compound & symmetry & system & functional & remark & result \\
\hline
scandium zirconium nitride Sc$_2$ZrN$_2$ & R-3m, rhombohedral & - & PBEsol & - & formation energy -1.66 eV per atom \\
Ge6SiC & R3m & neutral Ge vacancy (site 1 of 6), 32-atom cell, from the pure elements & HSE06 & doubtful: it includes the strain energy of another functional's geometry & formation energy 2.63 eV \\
ordered Rb$_{0.75}$K$_{0.25}$H & Pm-3m, cubic & neutral H-site vacancy (next to 6 Rb), pure-element reservoirs, 32-atom supercell & PET-OMat-S+D3(BJ) (machine-learned potential) & - & formation energy 1.02 eV \\
Ba$_4$In$_2$Te$_3$Se$_5$ & P1, triclinic & - & r2SCAN & - & density of states within about 0.4 eV of the Fermi level 0.073 states/eV per atom \\
Ti3Pd2PtIn3 & P-62m & - & MACE-MPA-0 (machine-learned potential) & - & bulk modulus 116 GPa \\
intermetallic Ti$_6$RhNi$_5$ & C2/m, monoclinic & - & MACE-MPA-0 (machine-learned potential) & - & bulk modulus 139 GPa \\
CoI2O6 & P21 & (001) surface, 9.3 Å film & r2SCAN & - & net magnetic moment 0.33 μB per atom \\
(100)-oriented intermetallic TiCo surface & Pnma, orthorhombic & slab thickness = 13.0 Å & HISS & doubtful: it includes the strain energy of another functional's geometry & surface energy 2.58 J/m² \\